Compound & Symmetry & System & Theory & Remark & Result \\
\hline
LaScH2I4 & C2/m & - & PET-MAD-S 1.6+D3(BJ) (machine-learned potential) & - & volume 26.7 Å³/atom \\
Hf2FeIr & P4/mmm & neutral Fe_Ir defect, 32-atom cell & r2SCAN & doubtful & net spin moment of the cell 7.409 μB \\
CaMgMo2O8 & P2 & - & MACE-MPA-0 (machine-learned potential) & - & energy of mixing from MgMoO4 and CaMoO4 in the P2/c structure 22.73 meV/atom \\
TaTi2SiC4 & P3m1 & (11-20)-oriented surface, 8.2 Å film & r2SCAN & - & density of states within about 0.2 eV of the Fermi level 0.198 states/eV per atom \\
Mg4Rh5Ge & P4/mmm & (110) surface, 4.3 Å film & HSE06 & - & density of states within about 0.2 eV of the Fermi level 0.645 states/eV per atom \\
Li3Ca3Zn5Sn & Imm2 & - & AM05 & - & calculated band gap 0.00 eV \\
W3Rh5 & Amm2 & neutral W vacancy (site 3 of 3), 32-atom cell & HSE06 & - & density of states within about 0.4 eV of the Fermi level 0.569 states/eV per atom \\
Hf4Bi2AsP & P-3m1 & neutral Hf interstitial, 32-atom cell & PBEsol & - & density of states within about 0.4 eV of the Fermi level 0.378 states/eV per atom \\